First-principles data

VSnS4 (P2/m) / r2SCAN / density of states within about 0.2 eV of the Fermi level: 0.458 states/eV per atom / spin polarisation near the Fermi level: 73.29 % / largest spin moment on one atom: 1.096 μB
hexagonal ZrN (P6₃/mmc, #194), (101̄0) face, slab thickness = 5.5 Å / PBE / density of states within about 0.2 eV of the Fermi level: 0.425 states/eV per atom
CuZn, (110)-oriented film, around 8 angstroms thick, outermost copper swapped out for silver / PBEsol / density of states within about 0.2 eV of the Fermi level: 0.375 states/eV per atom
rock-salt InN (Fm-3m), (001) surface, 9.3 Å film / PBEsol (remark: doubtful) / density of states within about 0.2 eV of the Fermi level: 0.065 states/eV per atom
TiSi (Cmmm), (010) surface, 8.1 Å film / PBE / density of states within about 0.2 eV of the Fermi level: 0.805 states/eV per atom
Au, (111)-oriented film, around 12 angstroms thick, outermost gold swapped out for palladium / PBEsol / density of states within about 0.2 eV of the Fermi level: 0.577 states/eV per atom
HfOs (Pm-3m), (110) surface, 4.6 Å film / PW91 (remark: doubtful) / density of states within about 0.2 eV of the Fermi level: 0.602 states/eV per atom
rhombohedral NaCu₄Sb₂ (R3̄m, #166) / r2SCAN / density of states within about 0.2 eV of the Fermi level: 0.243 states/eV per atom
ullmannite NiSbS, (001) face, slab thickness = 8.8 Å / r2SCAN / density of states within about 0.2 eV of the Fermi level: 0.430 states/eV per atom
PtNiGeSi (P4mm), (110) surface, 9.5 Å film / PBE / density of states within about 0.2 eV of the Fermi level: 0.262 states/eV per atom
orthorhombic WVO₄ (Cmmm, #65) / RPBE / density of states within about 0.2 eV of the Fermi level: 0.405 states/eV per atom / spin polarisation near the Fermi level: 72.79 % / largest spin moment on one atom: 1.710 μB
orthorhombic ordered Zr₀.₅Ti₀.₅N (Pmmn, #59), (100) face, slab thickness = 4.6 Å / revPBE / density of states within about 0.2 eV of the Fermi level: 0.505 states/eV per atom
MnP-type FeP, (100) face, slab thickness = 5.1 Å / PBEsol (remark: not the ground state) / density of states within about 0.2 eV of the Fermi level: 0.703 states/eV per atom / spin polarisation near the Fermi level: -25.72 % / largest spin moment on one atom: 1.274 μB
tetragonal ordered Hf₀.₅Zr₀.₅N (P4/mmm, #123), (110) face, slab thickness = 11.3 Å / PBEsol / density of states within about 0.2 eV of the Fermi level: 0.316 states/eV per atom
Pt2Mo-type MoNi2 (Immm), (001) surface, 7.6 Å film / PBE / density of states within about 0.2 eV of the Fermi level: 1.206 states/eV per atom
4H-Ag (P6₃/mmc, #194), (101̄0) face, slab thickness = 10.2 Å / SCC-DFTB (tight binding) / density of states within about 0.2 eV of the Fermi level: 0.394 states/eV per atom